Simulation summary

Task: estimate the SevenNet-l3i5 (machine-learned potential) result for ZrIr3B2 (P6/mmm).
Answer: bulk elastic modulus 276 GPa

Q: What does GGA-PBEsol give for LaPdSn (F-43m)?
A: The formation energy from the elements is -0.81 eV atom⁻¹.

Task: estimate the DFT-LDA result for ordered Si0.5Ge0.3Sn0.2 (R3m) (remark: without LO-TO splitting).
Answer: highest phonon wavenumber at q = 0 (without LO–TO splitting) 463 1/cm

Q: What does GGA-PBEsol give for Fe2CoAl (P4/mmm)?
A: The mean atomic volume is 11.3 Å³ per atom.

Task: estimate the PBE+U result for GdNi5Ge (P63/mmc).
Answer: calculated band gap on the k-point mesh, which may exceed the true gap (0 if below 0.1 eV) 0.00 eV

Task: estimate the GGA-PBEsol result for Cu2SeSO8 (Amm2) (-3% biaxial strain in the (001) plane, other dimensions held).
Answer: net magnetic moment μ 0.17 μB per atom

Task: estimate the GGA-PBEsol result for cristobalite-type BAsO4 (I-4) (under biaxial strain of +1.5% in the (110) plane, other dimensions fixed).
Answer: total (electronic + ionic) dielectric constant 5.8

Task: estimate the GGA-PBEsol result for FeNi3 (Pmmm).
Answer: mass per unit volume 9.093 g/cc, ⟨d_NN⟩ 2.449 Å, cell parameter a 2.456 Å, length of lattice vector b 3.492 Å, c-axis length 4.939 Å and mean distance between the iron site and the 12 closest atoms 2.469 Å

Task: estimate the PBE+D3(BJ) result for ordered In0.25Ga0.75Te0.5Se0.5 (P3m1) ((0001) biaxial strain, ε = -1.6%).
Answer: cell parameter a 3.928 Å, c-axis length 16.64 Å, mass per unit volume 5.503 g/cc, ⟨d_NN⟩ 2.569 Å, shortest In nearest-neighbour distance 2.607 Å and longest In–neighbour distance in the first coordination sphere 2.638 Å

Task: estimate the GGA-PBEsol result for normal spinel MgAl2O4.
Answer: hole effective mass (harmonic mean over directions) 2.712 m0

Experimentally, unstrained TiO2 (rutile, P42/mnm) has a highest zone-centre phonon of 826 cm⁻¹ (B2g, highest Raman-active mode).
Task: estimate the GGA-PBEsol result for rutile TiO2 (P42/mnm) (+3% uniaxial strain along [001]) (remark: without LO-TO splitting).
Answer: highest phonon wavenumber at q = 0 (without LO–TO splitting) 790 1/cm

Q: What does PET-OMat-S (machine-learned potential) give for ordered Ta0.5Nb0.5N (P-6)?
A: The arithmetic mean of the Voigt and Reuss shear moduli is 169.4 GPa, the E_VRH is 427.6 GPa, the elastic stiffness c11 is 496.6 GPa, the elastic stiffness c12 is 214.5 GPa, the elastic stiffness c13 is 165.0 GPa and the elastic stiffness c33 is 618.0 GPa.

Task: estimate the GGA-PBE result for Si2CO6 (C2) (-2% uniaxial strain along [010]).
Answer: cell parameter a 7.691 Å, length of lattice vector b 4.782 Å, c-axis length 5.180 Å, mass per unit volume 2.862 g/cc, ⟨d_NN⟩ 1.493 Å and shortest O nearest-neighbour distance 1.395 Å

Q: What does MACE-MPA-0 (machine-learned potential) give for a sheet of MoReS3Se (+0.5% biaxial strain in its plane)?
A: The ΔE vs. the undeformed cell is 0.913 meV atom⁻¹ and the average in-plane stress (tensile positive) is 0.957 N/m.

Task: estimate the PET-MAD-S 1.6 (machine-learned potential) result for Li3ZnSn (R3m) (+2.4% uniaxial strain along [0001]).
Answer: mean atomic volume 17.1 Å³ per atom

Q: What does GGA-PBE give for ordered Sn0.75Si1.25C (P3m1)?
A: The mean atomic volume is 16.7 Å³ per atom.